DFT results

bare (0001) face of beta-Si3N4, Ga atom (in C2H5Ga; bonded to C, and to 3 N of the surface) of reacted GaEt3 (split into C2H5Ga (on N) and 2 × C2H5 (on Si)), areal coverage of 0.67 per square nanometer; r²SCAN+rVV10 (remark: the surface is metastable, as it has a lower form; other products may be lower); bond length Ga-C: 2.00 Å; shortest bond length Ga-N (to the surface): 2.01 Å; longest bond length Ga-N (to the surface): 2.12 Å; height above the adsorbate-free surface's top heavy atom: 0.3 Å
Ge(100)-(2×1), with one H on each dimer atom, Ga atom (in C2H6Ga; bonded to 2 C, and to Ge of the surface) of reacted GaMe3 (split into C2H6Ga (on Ge) and CH3 (on Ge)), coverage 0.78 per nm²; r²SCAN+rVV10 (remark: other products may be lower); bond length Ga-C: 1.96 Å; bond length Ga-Ge (to the surface): 2.44 Å; height above the adsorbate-free surface's top heavy atom: 2.5 Å